DFT results

CdTiO3 (space group Pmc21) | DFT (r2SCAN) | mean Bader basin volume V$_{Bader}$ of Cd: 13.4 Å^3 | mean Bader basin volume V$_{Bader}$ of Ti: 6.8 Å^3 | mean Bader basin volume V$_{Bader}$ of O: 11.6 Å^3
Mg7 Zn3 (space group P6$_{3}$mc) | DFT (r2SCAN) | 450 nm reflectance: 84 % | 550 nm reflectance: 83 % | 633 nm reflectance: 83 % | 650 nm reflectance: 83 %